| Crystal | Case | Theory | Hirshfeld charge on the In atom [e] | Hirshfeld charge on the acetato ligand [e] | Hirshfeld spin population on the In atom | Hirshfeld spin population on the acetato ligand |
|---|---|---|---|---|---|---|
| gaseous In(OAc)⁺ | doublet, cation of: (acetato)indium | ωB97X-D3(BJ) | 1.01 | -0.01 | 0.72 | 0.28 |